Simulation summary

- Si2_ads on rhodium (211): rev-vdW-DF2 (remark: an adsorbate's atoms are at most weakly bonded to each other) shortest Si-Rh distance (adsorbate Si, surface Rh) 2.35 Å, d(Si–Si) in the adsorbate 2.91 Å